Hf(NMe2)4 adsorbed on Si0.5Ge0.5(100)-(2×1), with one H on each dimer atom, molecular adsorbate, areal density 0.82 nm⁻²; RPBE-D3//r2SCAN+rVV10 (remark: not checked against measurements; one random arrangement of the alloy); adsorbate binding energy Eb (more negative = stronger binding): -0.64 eV
amorphous Al2O3 with 7.2 OH per nm², reaction O-H* + AlMe3 → O-AlMe2* + CH4 (AlMe3 = trimethylaluminium) at a full inhibitor layer of aniline (bound by aniline + OH* → C6H6N* + H2O; 4.5 per nm²), less one molecule per cell,, 1.11 nm² cell, gas at 10 Pa; transition-state theory on optB88-vdW//r2SCAN+rVV10 (remark: not checked against measurements; one patch of a glass that a learned potential made; the slab has a lower form; with estimated vibrations); log10 of the site-normalised net rate (s⁻¹) at 150 °C, parallel reactions not considered: -2.0; log10 of the site-normalised net rate (s⁻¹) at 250 °C, parallel reactions not considered: -1.9; log10 of the site-normalised net rate (s⁻¹) at 350 °C, parallel reactions not considered: -2.0
a free-standing (110) film of 4 cation layers cut from α-PbO2-type (Pbcn) GeO2, indexed on a 4.3 × 5.3 × 4.8 Å cell, bare; r2SCAN on r2SCAN+rVV10 geometries (remark: not checked against measurements); surface energy (mean of both faces): 1.44 J/m^2; relative energy E_rel (bulk P42/mnm rutile = 0): 476.3 meV per cation; bulk energy of the corresponding polymorph with respect to rutile (P42/mnm): 108.8 meV per cation; magnitude of the vacuum potential step across the slab: 0.01 eV
amorphous InGaZnO4 of low density (5.24 g/cm³), In atom (bonded to 5 O; 2.66 Å from the defect) at interstitial H (charge +1; as a hydroxyl; nearest metals Zn at 2.4 Å, In at 2.5 Å, In at 2.7 Å, In at 2.7 Å and Zn at 3.6 Å); DFT-r2SCAN (remark: such values missed their lab check, which had only other elements; a learned potential made the glass); ¹¹⁵In quadrupolar coupling constant C_Q: -143 MHz; EFG tensor asymmetry: 0.88
thermal ALD of Ru on Ru(0001) using RuCl4 and CH3OH, doses: 10 Pa for 2 s then 100 Pa for 10 s, with 5 s purges; a mean-field microkinetic model on r2SCAN+rVV10//rev-vdW-DF2 (worse than guessing on published processes) (remark: this model missed its lab check; the precursor may be bound too weakly, as this method favours another spin; unlimited, CVD-like growth from an endless supply of gas; the outcome rests on a by-product's vapour pressure, which is very unsure); net GPC (Ru, 400 °C): 2.3 atoms/nm²
hydroxylated monoclinic ZrO2(-111) surface (4.5 bridging OH/nm²), O atom (in C7H12HfNO; bonded to H and Hf, and to Zr of the surface; accepting an H bond from O) of the adsorbed product of the step O-Hf(C5H5)(NMe2)2* + H2O → O-Hf(C5H5)(NMe2)(OH)* + HNMe2 (earlier: HfCp(NMe2)3 binds at O-H and loses NMe2 as HNMe2), surface concentration Γ = 0.75 nm⁻²; r2SCAN on r2SCAN+rVV10 geometries (remark: the product may have lower forms); net Bader charge of the oxygen atom in the ground state: -1.32 e; final-state Bader charge of O, including the core-hole charge: -0.83 e; gain in QTAIM electron population of the adsorbate due to the core hole (exaggerates the charge transfer): 0.20
Mo(CO)6 adsorbed on Mo(110) with a precoverage of 9.1 CO nm⁻², surface cell area 1.75 nm²; optB88-vdW//rev-vdW-DF2 (remark: a rough estimate, and no saddle; the path's top lies elsewhere); penetration energy of the molecule through the preadsorbed layer vs. gas phase: 0.07 eV
hydroxylated monoclinic HfO2(-111), with 2.3 terminal OH and 2.3 bridging OH per nm², I atom (in HfI3; bonded to Hf) of the adsorbed product of the step O-H* + HfI4 → O-HfI3* + HI, coverage 0.76 per nm²; HSE06 ΔSCF on r2SCAN+rVV10 geometries (remark: not checked against measurements; the product may have lower forms); I 3d5/2 core-level shift with respect to Hf-bound I in gaseous HfI4: -2.25 eV
paired B_Al and O_N substituents at the 180° DW on (11-20) in wz-AlN, inversion domain boundary of armchair type, boundary area per complex 107 Å², charge state +1, constituents at (0.333, 0.667, 0) and (-0.333, 0.333, 0) in the nonpolar reference structure, boundary forced to stay flat as it advances; r2SCAN+rVV10 (remark: not checked against measurements; uncorrected for its images' field, which can attract the wall); largest overall uphill energy for the domain wall to get past the defect, easier of the two directions: 2.633 eV; overall migration barrier of the domain wall past the defect in the harder direction: 2.854 eV
aluminium nitride, O-H pair (O_N–H_i), charge 0, Cs symmetry, local vibrational mode: the highest of 3; DFT-r2SCAN; harmonic frequency: 1948 cm-1; wavenumber ν̃ in the harmonic approximation for ²H on the defect's H site: 1393 cm-1
dissociation step *CH3NH → *CH3 + *NH on the (111) facet of Cu; RPBE//rev-vdW-DF2; activation energy (Ea) relative to the adsorbed reactant state: 1.77 eV
aqueous conversion of [Ga(C4H3O6)(H2O)3] (octahedral, singlet, ligand bound by 1 alcohol O and 2 carboxyl O, protonated at alcohol O) to [Ga(C4H4O6)(OH)(H2O)3] (octahedral, singlet, ligand bound by 1 alcohol O and 1 carboxyl O, protonated at alcohol O and carboxyl O), balanced by liquid water; ligand, in any protonation state: L-tartrate; r2SCAN-D4/SMD//B3LYP-D4 with no outer waters (remark: not checked against measurements); standard Gibbs free energy change at 25 °C: 4.6 kJ mol⁻¹
1,3-CHD_ads → cyclo[CH2CHCHCHCHCH]_ads + H_ads on the (211) facet of Rh, chd: 1,3-cyclohexadiene; RPBE//rev-vdW-DF2 (remark: not checked against measurements); energy change of the surface reaction, each species adsorbed on its own: -0.09 eV
gaseous Ru(NMe2), name: (dimethylamido)ruthenium; ωB97M-V//ωB97X-D3(BJ) (remark: not a one-electron transition, so may not be a spectrum's first strong band); Ru 4d character of the orbital vacated on vertical ionization: 97 %; root-mean-square (RMS) radius of the orbital from which the electron is removed in vertical ionization: 1.1 Å
an isolated pair of neutral Sr and Ag atoms, lowest electronic state found, relative to the separate atoms; scalar-relativistic CCSD(T) (remark: not checked against measurements); interaction potential at an internuclear distance of 0.45 Å: 3604.4 eV; interaction potential at an internuclear distance of 0.5 Å: 2608.7 eV; interaction potential at an internuclear distance of 0.6 Å: 1483.7 eV; interaction potential at an internuclear distance of 0.7 Å: 895.0 eV; interaction potential at an internuclear distance of 0.8 Å: 542.7 eV; interaction potential at an internuclear distance of 0.9 Å: 328.0 eV
Mo(NMe2)4 adsorbed on dried amorphous SiO2, with strained, exposed Si and 1.4 free OH per nm², coverage 0.69 per nm², intact; rev-vdW-DF2//r2SCAN+rVV10 (remark: the same calculation in r2SCAN+rVV10 missed its lab check; its spin isn't that in which it was relaxed; not fully relaxed; one small patch, and a learned potential made the glass; the surface is metastable, as it has a lower form; at best metastable, as a reacted form is lower in r2SCAN+rVV10); adsorbate binding energy Eb (more negative = stronger binding): -1.80 eV